With SCAN+rVV10, we obtain for SrZnYTaO6 in F-43m an atomic volume of 12 Å³ per atom.
Calculations on monoclinic CdSe3Te2Zn4 in Cm (+1.6% biaxial strain in the (001) plane) with HSE06 hybrid DFT yield an a-axis lattice constant of 14.16 Å, a b-axis lattice constant of 4.273 Å, a lattice parameter c of 10.35 Å, a calculated density of 5.352 g/cc, a mean NN distance of 2.547 Å and a minimum first-shell distance around Se of 2.496 Å.
Calculations on orthorhombic CaAuZn intermetallic in Pnma with HSE06 hybrid DFT yield an atomic volume of 22 Å³ per atom.
With rVV10, we obtain for monoclinic F3Kr in P21/c a theoretical E_gap of 2.1 eV.